Computed values

Calculations on Zr8GeSi7 (Pm) with DFT-PBEsol yield a magnetization M of 0.0 μB/atom.